Calculated properties

According to r²SCAN + SOC, holes in K2Pb2O3 (I213) has a Seebeck coefficient at 300 K (doping 1e+18 per cm³) of 348 μV/K, a Seebeck coefficient at 300 K (doping 1e+19 per cm³) of 165 μV/K and a Seebeck coefficient at 300 K (doping 1e+20 per cm³) of 50 μV/K.

At the HSE06 + SOC level, electrons as charge carriers in ThTa₂O₇ (thorium tantalum oxide) (C2/m) shows a Seebeck coefficient at 300 K (doping 1e+18 per cm³) of -563 μV/K, a Seebeck coefficient at 300 K (doping 1e+19 per cm³) of -365 μV/K, a Seebeck coefficient at 300 K (doping 1e+20 per cm³) of -171 μV/K and a Seebeck coefficient at 300 K (doping 1e+21 per cm³) of -26 μV/K.

At the r²SCAN + SOC level, p-type carriers in Ba₂Sc₂(B₂O₅)(BO₃)₂ (C2/c) shows a Seebeck coefficient at 300 K (doping 1e+18 per cm³) of 682 μV/K, a Seebeck coefficient at 300 K (doping 1e+19 per cm³) of 484 μV/K, a Seebeck coefficient at 300 K (doping 1e+20 per cm³) of 287 μV/K and a Seebeck coefficient at 300 K (doping 1e+21 per cm³) of 101 μV/K.

According to r²SCAN + SOC, p-type carriers in Sr₂VN₃ (strontium vanadium nitride) (C2/c) has a Seebeck coefficient at 300 K (doping 1e+18 per cm³) of 625 μV/K, a Seebeck coefficient at 300 K (doping 1e+19 per cm³) of 428 μV/K, a Seebeck coefficient at 300 K (doping 1e+20 per cm³) of 236 μV/K and a Seebeck coefficient at 300 K (doping 1e+21 per cm³) of 74 μV/K.

At the HSE06 + SOC level, electrons as charge carriers in orthorhombic lead monoxide shows a Seebeck coefficient at 300 K (doping 1e+18 per cm³) of -484 μV/K, a Seebeck coefficient at 300 K (doping 1e+19 per cm³) of -289 μV/K, a Seebeck coefficient at 300 K (doping 1e+20 per cm³) of -118 μV/K and a Seebeck coefficient at 300 K (doping 1e+21 per cm³) of -25 μV/K.

At the HSE06 + SOC level, holes in InGa5As4 (R3m) shows a Seebeck coefficient at 300 K (doping 1e+18 per cm³) of 0 μV/K, a Seebeck coefficient at 300 K (doping 1e+19 per cm³) of 0 μV/K, a Seebeck coefficient at 300 K (doping 1e+20 per cm³) of 0 μV/K and a Seebeck coefficient at 300 K (doping 1e+21 per cm³) of 2 μV/K.

According to HSE06 + SOC, p-type carriers in CsAs₄F₁₃ (I4̄) (remark: The holes are so heavy that they may hop rather than move in bands, which the calculation assumes) has a Seebeck coefficient at 300 K (doping 1e+18 per cm³) of 703 μV/K, a Seebeck coefficient at 300 K (doping 1e+19 per cm³) of 505 μV/K, a Seebeck coefficient at 300 K (doping 1e+20 per cm³) of 308 μV/K and a Seebeck coefficient at 300 K (doping 1e+21 per cm³) of 123 μV/K.

According to HSE06 + SOC, electrons as charge carriers in CaZnGe (calcium zinc germanide) (P6₃/mmc) has a Seebeck coefficient at 300 K (doping 1e+18 per cm³) of -33 μV/K, a Seebeck coefficient at 300 K (doping 1e+19 per cm³) of -39 μV/K, a Seebeck coefficient at 300 K (doping 1e+20 per cm³) of -74 μV/K and a Seebeck coefficient at 300 K (doping 1e+21 per cm³) of -73 μV/K.